First-principles data

compound & space group & method & result \\
\hline
K$_2$GeBr$_4$ & I4/mmm, no. 139 & PET-MAD-S 1.6 (machine-learned potential) & formation enthalpy -1.48 eV per atom \\
Ag$_5$In$_4$ & I4/mmm, no. 139 & PET-OMAD-S (machine-learned potential) & polycrystalline shear modulus in the Voigt-Reuss-Hill approximation 6.64 GPa; Young's modulus E in the Hill approximation 19.35 GPa; Hill-averaged Poisson ratio 0.456; longitudinal wave velocity of the polycrystalline aggregate 2.942 km s⁻¹; S-wave velocity of the polycrystalline material 0.834 km s⁻¹; Debye temperature derived from elastic moduli 105.6 K \\